Simulation summary

- Sn2GeSiO8 (Cmmm), Ga at the Ge position, 1 of 4 replaced: SevenNet-l3i5 (machine-learned potential) substitution energy -0.06 eV
- beryllium zinc sulfide BeZnS2 (P3m1), P at the S position (next to 3 Be and 1 Zn), doped at 1 in 18, biaxially strained by -3% in the (0001) plane: WC (remark: doubtful: it includes the strain energy of another functional's geometry) substitution energy 2.77 eV